{"compound": "BaSrIn4P4", "space_group": "P-3m1", "method": "r2SCAN", "ion-clamped dielectric constant (r²SCAN)": 10.55}
{"compound": "orthorhombic NaIO3", "space_group": "Pnma", "method": "r2SCAN", "ion-clamped dielectric constant (r²SCAN)": 3.21}
{"compound": "orthorhombic Sr2SnS4", "space_group": "Ama2", "method": "r2SCAN", "ion-clamped dielectric constant (r²SCAN)": 4.82}
{"compound": "tetragonal LiGaGeSe4", "space_group": "I-4", "method": "r2SCAN", "ion-clamped dielectric constant (r²SCAN)": 5.97}